crystal, space group, case, theory, remark, result
TaVNi6, Cmmm, +2% uniaxial strain along [100], DFT (r2SCAN), -, electronic DOS in a window of about ±0.2 eV centered on the Fermi energy 0.525 states/eV per atom; strain-induced change in total energy 4.202 meV atom⁻¹; longitudinal stress in uniaxial tension (+) or compression (−) 5.827 GPa
rhombohedral Ga4AlAsBi4, "R3m, no. 160", on the lattice of Ga4AlAsSb4, rev-vdW-DF2, -, electronic DOS in a window of about ±0.2 eV centered on the Fermi energy 0.074 states/eV per atom
A15 V3Sn, -, "+1% biaxial strain in the (001) plane, other dimensions held", MS1, -, electronic DOS in a window of about ±0.2 eV centered on the Fermi energy 1.399 states/eV per atom; strain-induced change in total energy 3.520 meV atom⁻¹; average in-plane stress (σ_xx + σ_yy)/2 (tensile > 0) 4.214 GPa
Ba2AuO3, Immm, -, DFT (LDA), -, electronic DOS in a window of about ±0.2 eV centered on the Fermi energy 0.077 states/eV per atom
hexagonal BaTiAs2, "P63/mmc, no. 194", -, DFT (r2SCAN), -, electronic DOS in a window of about ±0.2 eV centered on the Fermi energy 0.239 states/eV per atom
Fe2RuIn3, P4/mmm, -, AM05, -, electronic DOS in a window of about ±0.2 eV centered on the Fermi energy 1.102 states/eV per atom; degree of spin polarisation around E_F -64.87 %; maximum atom-resolved spin moment 2.030 Bohr magnetons
tetragonal Hg2SnPbAs4, "I-42m, no. 121", on the lattice of Hg2SnGeAs4, DFT (r2SCAN), -, electronic DOS in a window of about ±0.2 eV centered on the Fermi energy 0.102 states/eV per atom
LaZnAl, Imm2, -, WC, -, electronic DOS in a window of about ±0.2 eV centered on the Fermi energy 0.546 states/eV per atom
trigonal LaTaNi2Ge2, "P-3m1, no. 164", -, DFT (PBEsol), -, electronic DOS in a window of about ±0.2 eV centered on the Fermi energy 0.741 states/eV per atom; G_Hill 64.52 GPa; modulus of elasticity (Hill average) 166.2 GPa; C11 249.0 GPa; C12 97.57 GPa; C13 84.14 GPa
rhombohedral Ni2Ru3, "R-3m, no. 166", on the lattice of Ni2Cu3, DFT (PBEsol), -, electronic DOS in a window of about ±0.2 eV centered on the Fermi energy 1.239 states/eV per atom
tetragonal Au6Cu, "P4/mmm, no. 123", -, hybrid DFT (HSE06), -, electronic DOS in a window of about ±0.2 eV centered on the Fermi energy 0.213 states/eV per atom
Nb5VSn2, P-4m2, -, TM, -, electronic DOS in a window of about ±0.2 eV centered on the Fermi energy 1.491 states/eV per atom
tetragonal Ni4BP, "P4/mmm, no. 123", -, HSEsol, -, electronic DOS in a window of about ±0.2 eV centered on the Fermi energy 0.314 states/eV per atom
InAl3N2P2, P3m1, -, MS2, -, electronic DOS in a window of about ±0.2 eV centered on the Fermi energy 0.083 states/eV per atom
cubic ZrRu3B, "Pm-3m, no. 221", on the lattice of TaRu3B, r2SCAN+rVV10, -, electronic DOS in a window of about ±0.2 eV centered on the Fermi energy 0.414 states/eV per atom
BaPtAl3, I4mm, -, r2SCAN+SOC, -, electronic DOS in a window of about ±0.2 eV centered on the Fermi energy 0.482 states/eV per atom
monoclinic CoSn, "P21/m, no. 11", -, optPBE-vdW, -, electronic DOS in a window of about ±0.2 eV centered on the Fermi energy 1.087 states/eV per atom; mean Fermi speed 2.312 10⁵ m/s
orthorhombic MnCo2Sn3, "Cmmm, no. 65", -, HSEsol, doubtful: it relaxed to a cell whose proportions differ from the given one's by over 8%, electronic DOS in a window of about ±0.2 eV centered on the Fermi energy 0.271 states/eV per atom; degree of spin polarisation around E_F 13.44 %; maximum atom-resolved spin moment 3.955 Bohr magnetons
tetragonal CuAuSn, "I4/mmm, no. 139", +1.5% biaxial strain in the (001) plane, r2SCAN+SOC, -, electronic DOS in a window of about ±0.2 eV centered on the Fermi energy 0.293 states/eV per atom; average in-plane stress (σ_xx + σ_yy)/2 (tensile > 0) 1.370 GPa
cubic Ti2MoNi, "Fm-3m, no. 225", -, DFT (LDA), -, electronic DOS in a window of about ±0.2 eV centered on the Fermi energy 0.537 states/eV per atom; mean Fermi speed 3.539 10⁵ m/s
hexagonal AlZr4InC2, "P-6m2, no. 187", -, HSEsol, -, electronic DOS in a window of about ±0.2 eV centered on the Fermi energy 0.233 states/eV per atom
cubic Pd4SnBi, "F-43m, no. 216", on the lattice of Ag4SnBi, hybrid DFT (HSE06), -, electronic DOS in a window of about ±0.2 eV centered on the Fermi energy 0.930 states/eV per atom
tetragonal Pb2CuO2F2, "I4/mmm, no. 139", on the lattice of Ba2CuO2F2, DFT (LDA), -, electronic DOS in a window of about ±0.2 eV centered on the Fermi energy 0.140 states/eV per atom
rhombohedral LaPd2In, "R-3m, no. 166", -, optB88-vdW, -, electronic DOS in a window of about ±0.2 eV centered on the Fermi energy 0.525 states/eV per atom; mean Fermi speed 5.736 10⁵ m/s
orthorhombic TaCo5, "Cmmm, no. 65", on the lattice of TaRh5, optB88-vdW, -, electronic DOS in a window of about ±0.2 eV centered on the Fermi energy 1.339 states/eV per atom; degree of spin polarisation around E_F -64.55 %; maximum atom-resolved spin moment 1.541 Bohr magnetons
YCuAl, P-62m, -, HSE03+SOC, -, electronic DOS in a window of about ±0.2 eV centered on the Fermi energy 0.419 states/eV per atom
tetragonal Cd2GeSiBi4, "I-4, no. 82", at 3 GPa, DFT (PBEsol), -, electronic DOS in a window of about ±0.2 eV centered on the Fermi energy 0.073 states/eV per atom
tetragonal Ti3HfCN3, "I4mm, no. 107", -, DFT (PBEsol), -, electronic DOS in a window of about ±0.2 eV centered on the Fermi energy 0.353 states/eV per atom; G_Hill 196.7 GPa; modulus of elasticity (Hill average) 478.9 GPa; C11 619.6 GPa; C12 122.4 GPa; C13 120.6 GPa
monoclinic InP3Sb4, "Cm, no. 8", on the lattice of InB3Sb4, DFT (r2SCAN), -, electronic DOS in a window of about ±0.2 eV centered on the Fermi energy 0.421 states/eV per atom
WC-type MoP, -, "+2.4% uniaxial strain along [1-100], other dimensions held", DFT (PBEsol), -, electronic DOS in a window of about ±0.2 eV centered on the Fermi energy 0.417 states/eV per atom; mean Fermi speed 5.910 10⁵ m/s; strain-induced change in total energy 8.527 meV atom⁻¹; longitudinal stress in uniaxial tension (+) or compression (−) 8.167 GPa
HfZrMo2Si2, Cm, on the lattice of HfZrTa2Si2, r2SCAN+SOC, -, electronic DOS in a window of about ±0.2 eV centered on the Fermi energy 0.582 states/eV per atom
Ta2GaC MAX phase, -, "+2.4% uniaxial strain along [1-100], other dimensions held", DFT (PBEsol), -, electronic DOS in a window of about ±0.2 eV centered on the Fermi energy 0.403 states/eV per atom; strain-induced change in total energy 8.310 meV atom⁻¹; longitudinal stress in uniaxial tension (+) or compression (−) 7.824 GPa